First-principles data

With r2SCAN, we obtain for Zr2Sn2PtS10 in P3m1 a theoretical widest gap near the Fermi level of 0.874 eV and a theoretical gap between filled and empty levels of 0.874 eV. Calculations on Ag on the Mg site in spinel GeMg2O4 (1 of 16 replaced) with PET-OMat-S (machine-learned potential) yield a substitution energy of 6.53 eV. Calculations on As substituting for Te (next to 1 Mo and 2 Nb) in NbMo3Se6Te2 in P1 (1 in 4) with HSE06+D3(BJ) (remark: doubtful: the average over energy may be far from the value at the Fermi level itself, and can even change the other way) yield a density of states within about 0.4 eV of the Fermi level of 0.186 states/eV per atom. Calculations on Al7NAs6 in R3 with WC yield a theoretical widest gap near the Fermi level of 1.224 eV and a theoretical gap between filled and empty levels of 1.224 eV. With r2SCAN, we obtain for Sc on the Zr site in InPd6Zr in P4/mmm, no. 123 (1 of 4 replaced) a substitution energy of 0.15 eV. With r2SCAN, we obtain for Cu2Sc3Zn in P-3m1, no. 164 a density of states within about 0.4 eV of the Fermi level of 0.721 states/eV per atom. Calculations on CoHfRuSc in P4mm, no. 99 with MACE-MPA-0 (machine-learned potential) (remark: without LO-TO splitting) yield a highest zone-center phonon frequency of 241 cm-1. With r2SCAN, we obtain for Ba2Pt3 in Cmce, no. 64 a formation energy of -0.90 eV/atom. Calculations on Tl on the In site in Ga2In2Mg in P4/mbm, no. 127 (1 of 12 replaced) with MACE-MPA-0 (machine-learned potential) yield a substitution energy of 0.14 eV. With SCAN+rVV10, we obtain for BiCs2Li in Cmcm, no. 63 a theoretical widest gap near the Fermi level of 0.803 eV and a theoretical gap between filled and empty levels of 0.803 eV. With r²SCAN+D3(BJ)-ATM, we obtain for Au3BaTl3 in Pmmn, no. 59 a density of states within about 0.4 eV of the Fermi level of 0.391 states/eV per atom. With r2SCAN, we obtain for a (010) slab of FeNi6Pd2 in C2/m, no. 12 (3.6 Å thick film) a mean distance to the nearest neighbour of 2.391 Å, a distance between the film's outermost nuclei of 2.498 Å and a shortest distance between two atoms of 2.278 Å.